Task: estimate the PBEsol result for Tm2MgNi4In (space group Pmm2).
Answer: atomic volume 17 A^3/atom